First-principles data

1. bare Si(111)-(2×2) surface with adatoms, reaction GeH4(g) → GeH3* + H* (dissociative adsorption; GeH3 goes to the Si adatom and H to the Si rest atom) at an adatom and the nearest rest atom (bare Si and bare Si), 1.54 nm² slab cell: transition-state theory on HSE06-D3(BJ)//r2SCAN+rVV10 (remark: r2SCAN+rVV10 missed its lab check on barriers) log10 of the rate coefficient in s⁻¹ for crossing the barrier out of the adsorbed state at 800 °C 8.0, log10 of the rate coefficient in s⁻¹ for crossing the barrier out of the adsorbed state at 1000 °C 8.6